Nb3Mn8Fe in P3m1 / r2SCAN / electronic density of states at the Fermi level N(E$_{F}$): 0.65 per eV per atom
Y$_{6}$Mg$_{23}$Pt in Fm-3m, No. 225 / r2SCAN / electronic density of states at the Fermi level N(E$_{F}$): 0.78 per eV per atom
La$_{2}$Mg$_{2}$Ni$_{15}$ in R-3m, No. 166 / r2SCAN / electronic density of states at the Fermi level N(E$_{F}$): 0.82 per eV per atom
Fe$_{2}$AuO in Ima2, No. 46 / r2SCAN / electronic density of states at the Fermi level N(E$_{F}$): 0.34 per eV per atom